DFT results

Compound & Space group & Method & Remark & Mixing energy relative to CdS and ZnS in the Fm$\bar{3}$m structure [meV/atom] \\
\hline
cubic Cd$_3$ZnS$_4$ & Pm$\bar{3}$m & r2SCAN meta-GGA & doubtful: the cell and its end members may not have kept one structure & 40.18 \\
tetragonal CdZnS$_2$ & P4/mmm & DFT-LDA & doubtful: the cell and its end members may not have kept one structure & 56.15 \\